Pca2_1 HfO2 (100) slab in vacuum (6 cation layers), polar axis [001], bare (1×2) slab, 2 Al on Hf sites and 1 oxygen vacancy per 51 Å², dopants in the topmost cation layer / LDA on r2SCAN+rVV10 geometries (remark: not checked against measurements; the doped film is only metastable) / energy of solution with corundum consumed and monoclinic HfO2 released -0.020 eV per Al / vacuum-level step change ΔΔE_vac (doped minus undoped, dopant side minus opposite side) 0.40 eV